Computed values

C3H9Cl3GaOP (Cc) was studied in r2SCAN+rVV10, where its elastic stiffness C46 equals 1.6 GPa.

Y3FeSe (P2_1/m) was studied in DFT-r2SCAN, where its elastic stiffness C11 equals 79.3 GPa, its elastic stiffness C12 equals 46.5 GPa, its elastic stiffness C13 equals 32.1 GPa, its elastic stiffness C22 equals 117 GPa, its elastic stiffness C23 equals 28.7 GPa and its elastic stiffness C33 equals 101 GPa.

YCu3Si2 (C2/m) was studied in DFT-r2SCAN, where its elastic stiffness C11 equals 196 GPa, its elastic stiffness C12 equals 82.7 GPa, its elastic stiffness C13 equals 107 GPa, its elastic stiffness C22 equals 205 GPa, its elastic stiffness C23 equals 78.1 GPa and its elastic stiffness C33 equals 182 GPa.

Mg3IrPt2 (P4/mmm) was studied in DFT-r2SCAN, where its elastic stiffness C11 equals 155 GPa, its elastic stiffness C12 equals 150 GPa, its elastic stiffness C13 equals 119 GPa, its elastic stiffness C33 equals 206 GPa, its elastic stiffness C44 equals 92.8 GPa and its elastic stiffness C66 equals 95.9 GPa.

Y2Rh9B6 (P6/mmm) was studied in DFT-r2SCAN, where its elastic stiffness C11 equals 350 GPa, its elastic stiffness C12 equals 154 GPa, its elastic stiffness C13 equals 129 GPa, its elastic stiffness C33 equals 457 GPa and its elastic stiffness C44 equals 103 GPa.

ScHfCu6 (Pmm2) was studied in DFT-r2SCAN, where its elastic stiffness C11 equals 223 GPa, its elastic stiffness C12 equals 88.5 GPa, its elastic stiffness C13 equals 99.7 GPa, its elastic stiffness C22 equals 202 GPa, its elastic stiffness C23 equals 112 GPa and its elastic stiffness C33 equals 198 GPa.

Within DFT-r2SCAN, Sr2InIrO6 (C2/m) is found to have an elastic stiffness C46 of -12.4 GPa.

Within DFT-r2SCAN, Cr2Rh2N (R-3m) is found to have an elastic stiffness C11 of 401 GPa, an elastic stiffness C12 of 105 GPa, an elastic stiffness C13 of 111 GPa, an elastic stiffness C33 of 463 GPa, an elastic stiffness C44 of 109 GPa and an elastic stiffness C14 of 19.3 GPa.

Within DFT-r2SCAN, Cu2WO4 (P-1) is found to have an elastic stiffness C44 of 24.4 GPa, an elastic stiffness C55 of 26.7 GPa, an elastic stiffness C66 of 27.4 GPa, an elastic stiffness C14 of -0.1 GPa, an elastic stiffness C15 of -14.6 GPa and an elastic stiffness C16 of -35.2 GPa.

C15H13BrN2 (P-1) was studied in r2SCAN+rVV10, where its elastic stiffness C11 equals 17.7 GPa, its elastic stiffness C12 equals 6.8 GPa, its elastic stiffness C13 equals 10.0 GPa, its elastic stiffness C22 equals 22.6 GPa, its elastic stiffness C23 equals 4.4 GPa and its elastic stiffness C33 equals 17.3 GPa.

Within DFT-r2SCAN, La2Mo2O9 (P1) is found to have an elastic stiffness C44 of 28.5 GPa, an elastic stiffness C55 of 36.7 GPa, an elastic stiffness C66 of 34.7 GPa, an elastic stiffness C14 of -5.5 GPa, an elastic stiffness C15 of 6.2 GPa and an elastic stiffness C16 of -8.7 GPa.

VW3Cr2 (P4/mmm) was studied in DFT-r2SCAN, where its elastic stiffness C11 equals 497 GPa, its elastic stiffness C12 equals 187 GPa, its elastic stiffness C13 equals 180 GPa, its elastic stiffness C33 equals 490 GPa, its elastic stiffness C44 equals 101 GPa and its elastic stiffness C66 equals 101 GPa.

Within r2SCAN+rVV10, PdSnS4 (P2/m) is found to have an elastic stiffness C46 of -5.3 GPa.

Within DFT-r2SCAN, ordered SrIn0.8Al0.2 (P4/mmm) is found to have an elastic stiffness C11 of 43.3 GPa, an elastic stiffness C12 of 24.8 GPa, an elastic stiffness C13 of 25.4 GPa, an elastic stiffness C33 of 42.7 GPa, an elastic stiffness C44 of 33.0 GPa and an elastic stiffness C66 of 32.9 GPa.

Within r2SCAN+U, Ca3Fe2TiO8 (P21) is found to have an elastic stiffness C11 of 254 GPa, an elastic stiffness C12 of 103 GPa, an elastic stiffness C13 of 120 GPa, an elastic stiffness C22 of 247 GPa, an elastic stiffness C23 of 98.4 GPa and an elastic stiffness C33 of 226 GPa.

Eu2(C2O4)(HPO3)2·4H2O (P-1) was studied in DFT-r2SCAN, where its elastic stiffness C45 equals -3.5 GPa, its elastic stiffness C46 equals 1.0 GPa and its elastic stiffness C56 equals 1.9 GPa.

Within DFT-r2SCAN, Ti3Cu3C (Fd-3m) is found to have an elastic stiffness C11 of 296 GPa, an elastic stiffness C12 of 111 GPa and an elastic stiffness C44 of 77.8 GPa.

Within DFT-r2SCAN, K3Gd(BO3)2 (Pnnm) is found to have an elastic stiffness C11 of 71.4 GPa, an elastic stiffness C12 of 55.8 GPa, an elastic stiffness C13 of 37.6 GPa, an elastic stiffness C22 of 184 GPa, an elastic stiffness C23 of 65.8 GPa and an elastic stiffness C33 of 178 GPa.

Within DFT-r2SCAN, LaBS3 (Pna2_1) is found to have an elastic stiffness C44 of 37.2 GPa, an elastic stiffness C55 of 31.7 GPa and an elastic stiffness C66 of 25.4 GPa.

Sr3Au4Ga4 (Immm) was studied in DFT-r2SCAN, where its elastic stiffness C11 equals 73.7 GPa, its elastic stiffness C12 equals 36.1 GPa, its elastic stiffness C13 equals 54.3 GPa, its elastic stiffness C22 equals 104 GPa, its elastic stiffness C23 equals 64.3 GPa and its elastic stiffness C33 equals 99.6 GPa.

Within r2SCAN+U, Bi2MnF12 (P1) is found to have an elastic stiffness C45 of 5.6 GPa, an elastic stiffness C46 of -0.1 GPa and an elastic stiffness C56 of 11.6 GPa.

Within DFT-r2SCAN, ZnAs (P-1) is found to have an elastic stiffness C45 of -7.2 GPa, an elastic stiffness C46 of 0.8 GPa and an elastic stiffness C56 of 4.9 GPa.

CaPb2O2Cl2 (C2/m) was studied in r2SCAN+rVV10, where its elastic stiffness C44 equals 19.6 GPa, its elastic stiffness C55 equals 7.9 GPa, its elastic stiffness C66 equals 19.5 GPa, its elastic stiffness C15 equals -1.8 GPa, its elastic stiffness C25 equals -3.7 GPa and its elastic stiffness C35 equals -6.2 GPa.

Within DFT-r2SCAN, WMoNiB2 (Imm2) is found to have an elastic stiffness C11 of 555 GPa, an elastic stiffness C12 of 224 GPa, an elastic stiffness C13 of 250 GPa, an elastic stiffness C22 of 583 GPa, an elastic stiffness C23 of 167 GPa and an elastic stiffness C33 of 569 GPa.

Within DFT-r2SCAN, BaGeB2Se6 (P1) is found to have an elastic stiffness C11 of 91.6 GPa, an elastic stiffness C12 of 15.5 GPa, an elastic stiffness C13 of 22.2 GPa, an elastic stiffness C22 of 84.8 GPa, an elastic stiffness C23 of 12.9 GPa and an elastic stiffness C33 of 73.4 GPa.

Within DFT-r2SCAN, Sc10Sb3Te3 (P-62m) is found to have an elastic stiffness C11 of 143 GPa, an elastic stiffness C12 of 65.5 GPa, an elastic stiffness C13 of 32.5 GPa, an elastic stiffness C33 of 149 GPa and an elastic stiffness C44 of 34.7 GPa.

Within DFT-r2SCAN, RhAsP (P2_1/c) is found to have an elastic stiffness C44 of 93.9 GPa, an elastic stiffness C55 of 83.5 GPa, an elastic stiffness C66 of 110 GPa, an elastic stiffness C15 of 13.5 GPa, an elastic stiffness C25 of -14.5 GPa and an elastic stiffness C35 of -43.6 GPa.

Pd5AlSb (P4/mmm) was studied in DFT-r2SCAN, where its elastic stiffness C11 equals 211 GPa, its elastic stiffness C12 equals 121 GPa, its elastic stiffness C13 equals 137 GPa, its elastic stiffness C33 equals 212 GPa, its elastic stiffness C44 equals 85.6 GPa and its elastic stiffness C66 equals 73.5 GPa.

C6H10EuN3O11P2 (C2/c) was studied in r2SCAN+rVV10, where its elastic stiffness C44 equals 12.2 GPa, its elastic stiffness C55 equals 20.9 GPa, its elastic stiffness C66 equals 4.2 GPa, its elastic stiffness C15 equals -15.7 GPa, its elastic stiffness C25 equals 4.3 GPa and its elastic stiffness C35 equals -6.2 GPa.

LaNi4As3 (P4/mmm) was studied in DFT-r2SCAN, where its elastic stiffness C11 equals 204 GPa, its elastic stiffness C12 equals 81.7 GPa, its elastic stiffness C13 equals 98.8 GPa, its elastic stiffness C33 equals 87.1 GPa, its elastic stiffness C44 equals 45.0 GPa and its elastic stiffness C66 equals 26.8 GPa.

Zr3NbMn8 (Cm) was studied in DFT-r2SCAN, where its elastic stiffness C11 equals 185 GPa, its elastic stiffness C12 equals 24.7 GPa, its elastic stiffness C13 equals 39.5 GPa, its elastic stiffness C22 equals 203 GPa, its elastic stiffness C23 equals 13.6 GPa and its elastic stiffness C33 equals 193 GPa.

La2MgPd2 (P4/mbm) was studied in DFT-r2SCAN, where its elastic stiffness C11 equals 80.6 GPa, its elastic stiffness C12 equals 52.1 GPa, its elastic stiffness C13 equals 57.6 GPa, its elastic stiffness C33 equals 99.4 GPa, its elastic stiffness C44 equals 29.6 GPa and its elastic stiffness C66 equals 28.8 GPa.